At the rev-vdW-DF2 level, a Nb_Zr center in ZrSnSe4 (Pmn21) (1 of 4 replaced) (remark: doubtful: it includes the strain energy of another functional's geometry) shows an energy of substitution of 1.44 eV. At the r2SCAN+SOC level, Si substituting for As (4-fold site) in Ca2AgCu4As3 (C222) (1 in 9) (remark: doubtful: it includes the strain energy of another functional's geometry) shows an energy of substitution of 0.53 eV. According to PBEsol, a F_O center (site 2 of 3) in Sr2TiPbO6 (P21/c) (1 of 24 replaced) has an energy of substitution of -1.11 eV. According to r2SCAN, a Hg_Al center in Au7Al3 (P63mc) (1 of 12 replaced) has an energy of substitution of 1.23 eV.